DFT results

formula	system	theory	remark	result
amorphous InGaZnO4 of low density (5.24 g/cm³)	nearest metal to an H on metal at an O vacancy holding one H (charge -1; with two electrons trapped on metals)	r²SCAN	such values missed their lab check; a learned potential made the glass; some sites may ionize in a larger cell; most sites are probably less stable than at charge +1	mean absolute ⁶⁷Zn NQCC (C_Q) across 8 sites where that atom is Zn 28.4 MHz; lowest absolute value of C_Q(⁶⁷Zn) across 8 Zn-occupied sites 15.7 MHz; maximum magnitude of the ⁶⁷Zn quadrupolar coupling constant C_Q over 8 sites where that atom is Zn 51.8 MHz; variability (1 SD) in the magnitude of the ⁶⁷Zn QCC (C_Q) across 8 Zn-occupied sites 12.7 MHz
elementary step cyclo[CH(O)CHCH2CH2CHCH]* + O* -> cyclo[CH(O)CHCH2CHCHCH]* + OH* on the Ir(111) surface	-	RPBE//rev-vdW-DF2	not checked against measurements	ΔE_rxn (species adsorbed separately) -0.36 eV
bare wurtzite ZnO(10-10)	reaction MoO2Cl* → MoO2* + Cl* (further dissociation; following MoO2Cl2 → MoO2Cl* + Cl*; the grafted Mo is bonded to two O of the surface), 1.34 nm² cell	RPBE//r²SCAN+rVV10	not checked against measurements	activation energy 0.14 eV; activation energy of the reverse reaction 0.32 eV
a-Si3N4 with 4.3 NH2/nm² and 4.3 NH/nm²	full inhibitor layer of butyltrihydroxysilane (bound by Si(nBu)(OH)3 + NH2* → SiC4H11O3* + NH3), 1.16 nm² cell, 3.4 molecules per nm²	HSE06-D3(BJ)//r²SCAN+rVV10	r2SCAN+rVV10 missed its lab check on layers' densities and losses; one patch of a glass that a learned potential made; the slab has a lower form	average reaction energy per molecule -1.59 eV; reaction energy of re-inserting the least stable molecule into the layer -1.65 eV
CH3CHC(O)CHCHCCH* → CH2CHC(O)CHCHCCH* + H* on Mo(110)	-	harmonic transition-state theory on optB88-vdW//rev-vdW-DF2	the same calculation in rev-vdW-DF2 missed its lab check on barriers	log₁₀ of the forward rate constant kf (s⁻¹) at 200 °C 9.1; log₁₀ of the forward rate constant kf (s⁻¹) at 300 °C 9.7; log₁₀ of the forward rate constant kf (s⁻¹) at 400 °C 10.1; log₁₀(k_−1/s⁻¹), reverse step, per site with θ = 1 for each reacting adsorbate, T = 300 °C 4.3
gas-phase reaction MoOBr4 + H2 → Mo(O)HBr3 + HBr	-	ωB97M-V//PBE0-D3(BJ)	not checked against measurements	reaction enthalpy ΔHr at T = 298 K 24.5 kJ/mol; reaction Gibbs energy, ΔrG, at T = 298 K and p = 1 bar 12 kJ/mol; reaction Gibbs energy, ΔrG, at T = 500 K and p = 1 bar 4 kJ/mol; reaction Gibbs energy, ΔrG, at T = 700 K and p = 1 bar -3 kJ/mol
the gas-phase dissociative electron attachment e⁻ + Sb(CF3) → Sb⁻ + CF3	-	B2GP-PLYP-D3(BJ)//ωB97X-D3(BJ)	not checked against measurements	0 K thermochemical threshold energy 1.02 eV
free-standing (-111) slab of monoclinic (P21/c) ZrO2 with 5 cation layers	with 1 × (3 O replaced by 2 N) on each face per 44 Å² cell	one-shot HSE06 on r²SCAN+rVV10 orbitals and geometries	not checked against measurements	surface energy per unit area (mean of both faces, relative to the crystal and free NH3 and H2O at 0 K) 2.8 J/m^2; E_form referenced to monoclinic P21/c bulk and free molecular NH3 and H2O at 0 K 782.9 meV per cation; energy of the substituted film plus released H2O minus that of the bare film plus consumed NH3, per 3 O replaced by 2 N 4.939 eV; ionization energy shift with respect to the bare film (referenced to the bulk band edge, average of both faces) -0.90 eV
otherwise H-covered Ge(001)-2×1	reaction SiH3* → SiH* + H2(g) (elimination from an adsorbed fragment; the group's H leaves with one of its own H atoms) at the two atoms of one dimer (Ge-SiH3 and Ge-H), 2.56 nm² cell	r²SCAN+rVV10	not checked against measurements	activation energy 2.15 eV; activation energy of the reverse reaction starting from the adsorbed products 0.18 eV
gas-phase reaction TeH(NEt2) → TeH2 + EtN=CHMe	-	ωB97M-V//PBE0-D3(BJ)	not checked against measurements	reaction enthalpy ΔHr at T = 298 K 18.7 kJ/mol; reaction Gibbs energy, ΔrG, at T = 298 K and p = 1 bar -31 kJ/mol; reaction Gibbs energy, ΔrG, at T = 500 K and p = 1 bar -65 kJ/mol; reaction Gibbs energy, ΔrG, at T = 700 K and p = 1 bar -99 kJ/mol
alpha-AlF3	B_Al, in the growth that favours it most, with chemical potentials relative to the elements of 0 eV for B and -3.5 eV for Al	r²SCAN with HSE06 band edges	an unsure finite-size correction; not checked against measurements	formation energy at the VBM for charge state -2 23.55 eV
neutral F atom interacting with a neutral La atom in vacuum	lowest electronic state found, head-on collision, by centre-of-mass energy	scalar-relativistic ωB97M-V	not checked against measurements; the basis may hold a barely bound electron too tightly	closest-approach distance at 3000 eV 0.3268 angstrom
gas-phase reaction TaF4(NHtBu) → TaF4(NH2) + Me2C=CH2	-	transition-state theory on ωB97M-V//PBE0-D3(BJ)	not checked against measurements	lg(k∞/s⁻¹) at T = 200 °C -10.9; lg(k∞/s⁻¹) at T = 300 °C -6.5; lg(k∞/s⁻¹) at T = 400 °C -3.3
OH-terminated amorphous SiO2 (4.1 OH nm⁻²)	surface Si atom (bonded to 3 O, and to S of the adsorbate; 1.3 Å below the adsorbate-free surface's top heavy atom) beside adsorbed atomic S, coverage 0.69 per nm²	r²SCAN+rVV10	one small patch, and a learned potential made the glass; the surface is metastable, as it has a lower form; a bond of the surface opens	minimum bond distance r_min(Si–O) 1.60 angstrom; Si-O bond length (max) 1.64 angstrom; surface–adsorbate Si–S bond length 2.15 angstrom
reaction Al(C2H5)2(EtCp)* → Al(C2H5)(EtCp)* + C2H5* on Al/Ni-terminated NiAl(110)	-	harmonic transition-state theory on RPBE//rev-vdW-DF2	the path may not begin at the reactant's pose	log₁₀(k_−1/s⁻¹), reverse step, per site with θ = 1 for each reacting adsorbate, T = 300 °C 7.8; log10 of the probability of reaction per surface impingement from the gas at 300 °C -13.8
neutral Fe atom interacting with a neutral Kr atom in vacuum	lowest electronic state found, relative to the separate atoms	scalar-relativistic r²SCAN	not checked against measurements	interaction energy at a separation of 2 Å 1.797 eV; interaction energy at a separation of 2.2 Å 0.805 eV; interaction energy at a separation of 2.4 Å 0.379 eV; interaction energy at a separation of 2.6 Å 0.187 eV; interaction energy at a separation of 2.8 Å 0.095 eV; interaction energy at a separation of 3 Å 0.046 eV